Computed values

Within r2SCAN+D3(BJ)-ATM, LiNbS3 in No. 161 (remark: doubtful: the cell is unstable against strain in DFT) is found to have an elastic constant C11 of 88.88 GPa, an elastic constant C12 of 35.02 GPa, an elastic constant C13 of 34.08 GPa, an elastic constant C33 of 92.06 GPa and an elastic constant C44 of 0.89 GPa.
Within DFT-PBE, La2BiF2Cl in P4mm (remark: doubtful: the cell is unstable against strain in DFT) is found to have an elastic constant C11 of 85.18 GPa, an elastic constant C12 of 24.65 GPa, an elastic constant C13 of 46.90 GPa, an elastic constant C33 of 73.93 GPa and an elastic constant C44 of -30.32 GPa.
Within PET-OMAD-S (machine-learned potential), HfTlAlBi2 in No. 115 is found to have an elastic constant C11 of 51.68 GPa, an elastic constant C12 of 18.02 GPa, an elastic constant C13 of 26.11 GPa, an elastic constant C33 of 57.75 GPa and an elastic constant C44 of -0.86 GPa.
PbSi4C4Sn in No. 156 was studied in PET-OMat-S (machine-learned potential), where its elastic constant C11 equals 257.3 GPa, its elastic constant C12 equals 62.29 GPa, its elastic constant C13 equals 34.60 GPa, its elastic constant C33 equals 76.42 GPa and its elastic constant C44 equals -16.25 GPa.
Within DFT-PBEsol, cubic Ag2O in Pn-3m is found to have an elastic constant C11 of 88.93 GPa, an elastic constant C12 of 87.00 GPa and an elastic constant C44 of -2.20 GPa.
Within PET-MAD-S 1.6+D3(BJ) (machine-learned potential), C3Si3N8 in R-3m is found to have an elastic constant C11 of 603.3 GPa, an elastic constant C12 of 175.0 GPa, an elastic constant C13 of 90.35 GPa, an elastic constant C33 of 948.7 GPa and an elastic constant C44 of -702.8 GPa.
β-TiPt was studied in MACE-MPA-0 (machine-learned potential), where its elastic constant C11 equals 93.47 GPa, its elastic constant C12 equals 162.7 GPa and its elastic constant C44 equals 51.93 GPa.
Within rev-vdW-DF2, MgGeO2 in P4mm (remark: doubtful: the cell is unstable against strain in DFT) is found to have an elastic constant C11 of 69.32 GPa, an elastic constant C12 of 82.22 GPa, an elastic constant C13 of 4.50 GPa, an elastic constant C33 of 15.93 GPa and an elastic constant C44 of -9.58 GPa.
Within SevenNet-l3i5 (machine-learned potential), Li4SrCS in P-6m2 is found to have an elastic constant C11 of 12.99 GPa, an elastic constant C12 of 91.18 GPa, an elastic constant C13 of 12.47 GPa, an elastic constant C33 of 104.7 GPa and an elastic constant C44 of -26.26 GPa.
NaAgFBr in No. 160 was studied in PET-MAD-S 1.6 (machine-learned potential), where its elastic constant C11 equals 40.07 GPa, its elastic constant C12 equals 40.99 GPa, its elastic constant C13 equals 27.74 GPa, its elastic constant C33 equals 44.60 GPa and its elastic constant C44 equals -2.30 GPa.